r2SCAN+D3(BJ)-ATM+SOC gives a sheet of S$_4$SnTe (C2/m, No. 12) (2-layer) a directionally averaged hole effective mass (harmonic mean) of 0.503 m0. r²SCAN predicts that In5Al3As6Sb2 (P1) has a unit-cell edge length a of 4.295 Å, a b-axis length of 9.597 Å and a unit-cell parameter c of 11.33 Å.